DFT results

With MACE-MPA-0 (machine-learned potential), we obtain for rock-salt YSb (Fm-3m) (on the lattice of YBi) a longitudinal speed of sound in a polycrystal of 4.011 km/s, a transverse speed of sound in a polycrystal of 2.398 km/s and an elastic Debye temperature of 248.8 K. With optB86b-vdW, we obtain for hexagonal-diamond Ge (P6$_3$/mmc) (-0.8% biaxial strain in the (10-10) plane) (remark: doubtful: the k-mesh, or the interpolation on it, may be too coarse) a lowest optical phonon at the zone centre (negative if imaginary) of 42.93 cm⁻¹. Calculations on LaO (Fm$\bar{3}$m) (on the lattice of NdO) with PBE yield a mean distance to the nearest neighbour of 2.517 Å and a mean distance from the La site to its 6 nearest neighbours of 2.517 Å. Calculations on Ni$_3$Co$_3$Fe$_2$ (P$\bar{4}$m2) with PBE yield a volume of 11 Å³/atom.